First-principles data

Crystal	System	Method	Remark	Result
a-GeSe$_2$	reaction Ge-Se + H2 → Ge-H + H-Se of one molecule with one Ge-Se bond, representative scissile bond of 2.36 Å, attacked Ge center 4-fold coordinated by Se, departing Se 2-fold by Ge with a bond angle of 102°	r2SCAN+rVV10	a learned potential made the glass	ΔE$_{ZPE}$ (free gas + empty glass → pre-reactive complex) 0.09 eV; ZPE correction to the TS energy (relative to the gas-phase molecule and the empty glass) 0.06 eV; ZPE correction to ΔE$_{rxn}$ (relative to the separated gas molecule and glass) 0.13 eV
hydrogenated amorphous silicon carbide (SiC:H) with 42% H (modelled as Si40C44H60)	reaction Si-C + CH3OH → Si-OCH3 + H-C of one molecule with one Si-C bond, at one 1.88 Å bond picked for a low transition state, with the attacked Si bonded to 4 C, and the leaving C to 4 Si at angles of 85°, 119° and 137° to the bond	r2SCAN+rVV10	the glass is a bond-switching model	ΔE$_{ZPE}$ (free gas + empty glass → pre-reactive complex) 0.07 eV